DFT results

Ca4AuSnN2 (space group Amm2)
functional: r2SCAN+D3(BJ)
density of states within about 0.2 eV of the Fermi level: 0.234 states/eV per atom

YNiP2 (space group I-4m2), (100) facet, film 5.7 angstroms in thickness
functional: HSE06
density of states within about 0.2 eV of the Fermi level: 0.393 states/eV per atom